Computed values

When an ordered monolayer of the carboxylic acid C19H38O2 (R-COOH → RCOO* + H*, R = octadecyl, H* on a surface anion) on bare (0001) surface of α-Al2O3 (2.56 molecules/nm², 1 per cell) is calculated with rev-vdW-DF2 (remark: a surface atom has sunk, which raises the work function, and another form may be as low), the N_gauche in the tails is 0 per cell, the average number of bonds formed with the substrate is 1 per molecule and the adsorbate oxygen to surface aluminum bond length is 1.79 Å.

We ran rev-vdW-DF2 on an ordered monolayer of the sulfonic acid C4H10O3S (R-SO3H → RSO3* + ½ H2, R = butyl) on pristine (110) facet of Mo (4.77 molecules/nm², 1 per cell) and found that its N_gauche in the tails is 0 per cell, its average number of bonds formed with the substrate is 3 per molecule and its average O(molecule)–Mo(surface) bond distance is 2.24 Å.

When an ordered monolayer of the thiol C11H24S (R-SH → RS* + ½ H2, R = undecyl) on pristine (111) facet of Cu (4.55 molecules/nm², 1 per cell) is calculated with rev-vdW-DF2 (remark: without the metal adatoms that real thiolates bind), the N_gauche in the tails is 0 per cell, the average number of bonds formed with the substrate is 2 per molecule and the average S(molecule)–Cu(surface) bond distance is 2.29 Å.

When an ordered monolayer of the thiol C10H5F17S (R-SH → RS* + H*, R = 1H,1H,2H,2H-perfluorodecyl, H* on a surface anion) on pristine anatase TiO2(101) (2.58 molecules/nm², 1 per cell) is calculated with rev-vdW-DF2 (remark: protons moved, so the layer isn't quite the equation's product), the N_gauche in the tails is 0 per cell, the average number of bonds formed with the substrate is 1 per molecule and the adsorbate sulfur to surface titanium bond length is 2.69 Å.

We ran rev-vdW-DF2 on an ordered monolayer of the thiol C12H26S (R-SH → RS* + H*, R = dodecyl, H* on a surface anion) on bare Cu2O(111) (3.23 molecules per nm², 1 per cell) (remark: a non-stoichiometric surface may be more stable; includes a rearrangement of the surface) and found that its N_gauche in the tails is 0 per cell, its average number of bonds formed with the substrate is 2 per molecule and its average S(molecule)–Cu(surface) bond distance is 2.18 Å.

We ran rev-vdW-DF2 on an ordered monolayer of the alkyne C6H10 (R-C≡CH → RCC* + ½ H2, R = butyl) on bare Ru(0001) (5.29 molecules per nm², 1 per cell) and found that its N_gauche in the tails is 0 per cell, its average number of bonds formed with the substrate is 6 per molecule and its average C(molecule)–Ru(surface) bond distance is 2.15 Å.

When an ordered monolayer of the sulfonic acid C4H10O3S (R-SO3H → RSO3* + H*, R = butyl, H* on a surface anion) on (-111) face of bare monoclinic HfO2 (2.29 molecules/nm², 1 per cell) is calculated with rev-vdW-DF2, the N_gauche in the tails is 0 per cell, the average number of bonds formed with the substrate is 2 per molecule and the average O(molecule)–Hf(surface) bond distance is 2.22 Å.